At the r2SCAN on r2SCAN+rVV10 geometries level, an I atom (bonded to Ti of the surface; one of 4 alike) of intact adsorbed SiI4 on clean (100)-oriented TiN surface (θ = 0.86 nm⁻²) (remark: partly dissociated, with a bond stretched by over 18%; at best metastable, as a reacted form is lower) shows a Bader charge of I (ground state) of -0.51 e, a Bader charge of I (with the core hole, counting its charge) of 0.01 e and an adsorbate's gain of Bader electrons with the core hole (which overstates the charge transfer) of 0.71.